Simulation summary

At the r²SCAN level, In4NAs3 [Pmm2] (remark: without LO-TO splitting) shows a highest optical phonon frequency at Γ of 480 cm⁻¹.

At the PET-MAD-S 1.6 (machine-learned potential) level, KGaTe2 [I-42d] (remark: without LO-TO splitting) shows a highest optical phonon frequency at Γ of 213 cm⁻¹.